Computed values

## CdTe (F-43m), in tension along [211], other stresses relaxed
r2SCAN meta-GGA results
length of the most stretched Cd–Te bond at 0% tensile strain: 2.838 Å
length of the most stretched Cd–Te bond at 1% tensile strain: 2.845 Å
length of the most stretched Cd–Te bond at 2.5% tensile strain: 2.854 Å
length of the most stretched Cd–Te bond at 5% tensile strain: 2.878 Å
length of the most stretched Cd–Te bond at 7.5% tensile strain: 2.905 Å
length of the most stretched Cd–Te bond at 10% tensile strain: 2.938 Å